We ran SCAN on Ge₂MoSi₄Ti₂ [C222, no. 21] (remark: doubtful: it includes the strain energy of another functional's geometry) and found that its ΔEf is -0.44 eV per atom.

We ran AM05 on CoNiP₄W₂ [P3̄m1, no. 164] (at 1.5 gigapascals) and found that its DOS within ~0.2 eV of EF is 0.325 states/eV per atom.

When Al₂La₆NO [Fm3̄m, no. 225] ((110) plane strained biaxially by -1%) is calculated with DFT (PBEsol), the energy relative to the unstrained structure is 2.331 meV per atom and the mean in-plane stress σ∥ (positive = tensile) is -1.430 GPa.

We ran DFT (r2SCAN) on AlPt₂Ti [P4/mmm, no. 123] and found that its DOS within ~0.2 eV of EF is 0.691 states/eV per atom and its avg. Fermi velocity vF is 3.664 10⁵ m/s.

We ran DFT (r2SCAN) on ordered Ag₂GeS₂Te₀.₅Se₀.₅ [Cm, no. 8] ((001) plane strained biaxially by +2%) and found that its a-axis lattice constant is 7.320 Å, its b-axis lattice constant is 12.20 Å, its c-axis lattice parameter is 6.677 Å, its volumetric mass density is 5.077 g/cm^3, its mean NN distance is 2.376 Å and its smallest first-neighbour distance of silver is 2.529 Å.

When Fe₃Pd₅ [Cmmm, no. 65] (ferromagnetic (100) planes stacked antiferromagnetically) is calculated with v2-sregTM, the total magnetic moment per atom is 0.00 μ_B/atom.

We ran DFT (PBEsol) on Cr₅Te₄ [I4/m, no. 87] (in the Ti₅Te₄ lattice) (remark: doubtful) and found that its DOS within ~0.2 eV of EF is 0.914 states/eV per atom, its spin polarization near the Fermi level is -24.00 % and its maximum atom-resolved spin moment is 2.474 Bohr magnetons.

When ZrIr [P4/mmm] is calculated with mBEEF, the DOS within ~0.2 eV of EF is 0.843 states/eV per atom and the avg. Fermi velocity vF is 5.173 10⁵ m/s.

We ran DFT (r2SCAN) on MnWC2 [P63/mmc] (on the lattice of MnWN2) and found that its total magnetic moment per atom is 0.75 μ_B/atom.

We ran OFR2 on CaGe2S3 [P-3m1] and found that its average volume per atom is 20.5 Å3/atom.

When ordered BiSeI₀.₅Cl₀.₅ [P3m1, no. 156] is calculated with r2SCAN+D3(BJ), the ΔEf is -0.69 eV per atom.

We ran AM05 on rock salt lead(II) sulfide ((110) plane strained biaxially by +1%) and found that its energy relative to the unstrained structure is 1.693 meV per atom and its mean in-plane stress σ∥ (positive = tensile) is 1.030 GPa.

When NiPt [Pmma, no. 51] (at 9 gigapascals) is calculated with DFT (r2SCAN), the a-axis lattice constant is 4.259 Å, the b-axis lattice constant is 2.709 Å, the c-axis lattice parameter is 4.406 Å, the volumetric mass density is 16.58 g/cm^3, the mean NN distance is 2.559 Å and the smallest first-neighbour distance of platinum is 2.559 Å.

We ran DFT (r2SCAN) on ordered Sn₂.₅Si₁.₅Pb [Imm2, no. 44] ((001) plane strained biaxially by -0.5%) and found that its maximum first-shell bond length around tin is 2.872 Å.

When ClSSc [R3m, no. 160] is calculated with r2SCAN+D3(BJ), the incompressibility is 22 GPa.

When MgSn [Pm3̄m, no. 221] is calculated with RPA@r2SCAN (remark: doubtful: it includes the strain energy of another functional's geometry), the ΔEf is -0.07 eV per atom.

We ran hybrid DFT (HSE06) on ordered Cs₀.₇₅Na₀.₂₅Te [Immm, no. 71] (-0.8% axial strain in the [001] direction) and found that its a-axis lattice constant is 5.887 Å, its b-axis lattice constant is 6.608 Å, its c-axis lattice parameter is 20.43 Å, its volumetric mass density is 3.894 g/cm^3, its mean NN distance is 3.254 Å and its smallest first-neighbour distance of cesium is 3.880 Å.

We ran WC on MgIn2Se2S2 [C2] and found that its hole effective mass (harmonic mean over directions) is 0.439 m0.

When CLaRu₂Zn₂ [P4/mmm, no. 123] is calculated with mBEEF, the DOS within ~0.2 eV of EF is 0.454 states/eV per atom.

We ran DFT (PBEsol) on HfTiMo2O10 [P-1] and found that its average volume per atom is 15.8 Å3/atom.

When Au₂Co₃Mn₂NNi [Fmm2, no. 42] is calculated with MACE-MPA-0 (machine-learned potential), the average volume per atom is 12.3 Å3/atom.

We ran DFT (PBEsol) on I₃LuO₉ [P2₁/c, no. 14] (in the EuI₃O₉ lattice) and found that its incompressibility is 26 GPa.

We ran PET-MAD-S 1.6 (machine-learned potential) on Pd2AgSn [Pmmm] and found that its shear modulus (VRH average) is 34.44 GPa, its Hill-averaged Young's modulus is 93.85 GPa, its Poisson's ratio (Voigt–Reuss–Hill average) is 0.362, its vL (polycrystal) is 3.846 km/s, its S-wave velocity of the polycrystalline material is 1.787 km/s and its Debye temperature (elastic) is 233.4 K.

When AsSbZn [P3m1, no. 156] ((0001) plane strained biaxially by -1.5%) is calculated with DFT-LDA, the DOS within ~0.2 eV of EF is 0.358 states/eV per atom and the avg. Fermi velocity vF is 9.706 10⁵ m/s.

We ran MACE-MPA-0 (machine-learned potential) on Pb₅SSe₅ [C2/m, no. 12] and found that its ΔEf is -0.41 eV per atom.

When AlBiS [Cmc2₁, no. 36] (-3% equibiaxial strain in (001), other strain components zero) is calculated with vdW-DF (remark: doubtful), the energy relative to the unstrained structure is 14.79 meV per atom.

When Al₄Co₅Ta [P4/mmm, no. 123] is calculated with PBEsol+DMFT, the largest persistent d-electron local moment in the paramagnet is 0.141 Bohr magnetons, the highest instantaneous on-site magnetic moment of the d electrons is 1.391 Bohr magnetons and the QP mass enhancement is 1.318.

We ran BEEF-vdW on Ba₂IKO₆ [Fm3̄m, no. 225] (remark: doubtful) and found that its hole effective mass (harmonic mean over directions) is 2.534 m0.

When Ba2NiPtO6 [P3m1] is calculated with hybrid DFT (HSE06) (remark: doubtful: it includes the strain energy of another functional's geometry), the ΔEf is -1.68 eV per atom.

We ran MACE-MPA-0+D3(BJ) (machine-learned potential) on Ba2CdPBi [Cmc21] (remark: without LO-TO splitting) and found that its highest Γ-point phonon frequency is 221 1/cm.

When Ag₃Co₃NiRu [P1, no. 1] (P1 site ordering, fraction of unlike pairs = 47%) is calculated with MACE-MPA-0 (machine-learned potential), the average volume per atom is 14.0 Å3/atom.

When Co₃O₈P [R3̄m, no. 166] (at 20 gigapascals) is calculated with DFT (PBEsol), the calculated electronic band gap is 0.00 eV.